Computed values

near-surface diffusion of H away from the bulk in Al/Sc-terminated Al3Sc(111), 1.1 H atoms/nm², from its most stable site up to 2.15 Å deep to that on the surface, no tunneling | r2SCAN+rVV10 + harmonic transition-state theory on rescaled rev-vdW-DF2 geometries and vibrations (remark: not checked against measurements; almost no barrier, so only a formal rate) | log₁₀ rate constant (s⁻¹) at 200 °C 13.0 | log₁₀ rate constant (s⁻¹) at 300 °C 13.0 | log₁₀ rate constant (s⁻¹) at 400 °C 13.1
diffusion of subsurface B toward the Rh(111) surface, 1.8 B atoms/nm², from its most stable site 2.15 to 4.3 Å deep to that up to 2.15 Å deep | BEEF-vdW + harmonic transition-state theory on rescaled rev-vdW-DF2 geometries and vibrations (remark: not checked against measurements) | log₁₀ rate constant (s⁻¹) at 200 °C -12.5 | log₁₀ rate constant (s⁻¹) at 300 °C -8.0 | log₁₀ rate constant (s⁻¹) at 400 °C -4.9